Computed values

Task: estimate the r2SCAN meta-GGA result for a neutral B vacancy (site 3 of 4) in CoNi2B3 (space group Amm2) (36-atom cell, from the pure elements) (remark: doubtful: it includes the strain energy of another functional's geometry).
Answer: formation energy 0.49 eV

Task: estimate the PBE+D3(BJ) result for a neutral Rb vacancy ($\mathrm{V_{Rb}}$) in rhombohedral RbLuSe$_2$ (space group R$\bar{3}$m, No. 166) (28-atom host supercell, chemical potentials taken from the elemental phases) (remark: doubtful: it includes the strain energy of another functional's geometry).
Answer: formation energy 2.98 eV

Q: What does r2SCAN meta-GGA give for a neutral Ta vacancy (site 1 of 3) in Ta3Al5 (space group P4/mmm) (32-atom cell, Al-rich) (remark: doubtful: it includes the strain energy of another functional's geometry)?
A: The formation energy is 1.62 eV.

Task: estimate the PBE+D3(BJ) result for a neutral Hf vacancy ($\mathrm{V_{Hf}}$) in trigonal HfNbS$_4$ (space group P$\bar{3}$m1, No. 164) (24-atom host supercell, chemical potentials taken from the elemental phases).
Answer: formation energy 8.51 eV

Task: estimate the WC result for a neutral Si vacancy ($\mathrm{V_{Si}}$) (3-fold site) in monoclinic silicon carbide (space group C2/m, No. 12) (48-site supercell, μ_Si at the Si-rich limit) (remark: doubtful: it includes the strain energy of another functional's geometry).
Answer: formation energy 2.92 eV

Task: estimate the r2SCAN meta-GGA result for a neutral Li interstitial in Li2TaSbO6 (space group R3) (40-atom cell, from the pure elements) (remark: doubtful: it includes the strain energy of another functional's geometry).
Answer: formation energy -0.33 eV

Q: What does r2SCAN meta-GGA give for a neutral Ba-on-Cd antisite defect ($\mathrm{Ba_{Cd}}$) (site 1 of 2) in trigonal BaSrCd$_4$As$_4$ (space group P$\bar{3}$m1, No. 164) (30-atom host supercell, chemical potentials taken from the elemental phases)?
A: The formation energy is -0.27 eV.

Q: What does MACE-MPA-0 (machine-learned potential) give for a neutral O interstitial in Sn3Ge3N8 (space group R3) (28-atom cell, from the pure elements)?
A: The formation energy is -0.32 eV.

Task: estimate the DFT (PBEsol) result for a neutral interstitial H atom ($\mathrm{H_{i}}$) in tetragonal TiZrN$_2$ (space group P4/mmm, No. 123) (32-atom host supercell, chemical potentials taken from the elemental phases) (remark: doubtful: it includes the strain energy of another functional's geometry).
Answer: formation energy 1.52 eV

Q: What does PET-OMat-S (machine-learned potential) give for a neutral Ru vacancy ($\mathrm{V_{Ru}}$) in tetragonal ZrRuNiSi$_2$ (space group I$\bar{4}$m2, No. 119) (25-atom host supercell, chemical potentials taken from the elemental phases)?
A: The formation energy is 1.20 eV.

Task: estimate the r2SCAN+rVV10 result for a neutral Lu vacancy in orthorhombic LuYAl2O6 (space group Imm2) (40-atom cell, from the pure elements) (remark: doubtful: it includes the strain energy of another functional's geometry).
Answer: formation energy 13.55 eV

Task: estimate the DFT (PBE) result for a neutral Sn vacancy ($\mathrm{V_{Sn}}$) in trigonal Pb$_2$SnS$_2$Se (space group P3m1, No. 156) (biaxially strained by +1% in the (0001) plane, supercell of 24 atoms, pure-element chemical potentials).
Answer: formation energy 1.64 eV

Q: What does optB88-vdW give for a neutral Se-on-W antisite defect ($\mathrm{Se_{W}}$) in trigonal WMoS$_2$Se$_2$ (space group P3m1, No. 156) (24-atom host supercell, chemical potentials taken from the elemental phases) (remark: doubtful: it includes the strain energy of another functional's geometry)?
A: The formation energy is 5.95 eV.

Q: What does MACE-MPA-0 (machine-learned potential) give for a neutral Ti vacancy ($\mathrm{V_{Ti}}$) in C49 titanium disilicide (30-site supercell, μ_Ti at the Ti-rich limit)?
A: The formation energy is 3.21 eV.

Task: estimate the r2SCAN+D3(BJ) result for a neutral Se vacancy (site 1 of 6) in InGaSe2 (space group P3m1) (36-atom cell, from the pure elements).
Answer: formation energy 3.54 eV

Q: What does PET-OMat-S (machine-learned potential) give for a neutral K vacancy ($\mathrm{V_{K}}$) in cubic CsKO (space group F$\bar{4}$3m, No. 216) (48-atom host supercell, chemical potentials taken from the elemental phases)?
A: The formation energy is -0.28 eV.